Formula; System; Theory; Bader net charge Q_ads [e]; Adsorbate-induced work function change [eV]; ω_max of the adsorbate (harmonic) [cm-1]
(CH3)2NNH2_ad on the molybdenum (110) facet already bearing Cp ligands at a surface density of 2.3 nm⁻²; slab area 1.75 × 10⁻¹⁴ cm² per cell; rev-vdW-DF2; 0.01; -0.32; 3256
CH3O adsorbed on a (10-15) ruthenium surface already carrying 1.8 acetylacetonate groups per square nanometer; 1.69 nm² cell, acac: acetylacetonate; rev-vdW-DF2; -0.47; 0.17; 2991
NH2NH* on Cl-precovered Rh(211), 5.6 Cl nm⁻²; slab area 1.07 × 10⁻¹⁴ cm² per cell; rev-vdW-DF2; -0.04; -0.47; 3322